chalcopyrite ZnGeAs2 (space group I-42d), (100) surface; DFT (r2SCAN); E_surf 0.80 J m⁻²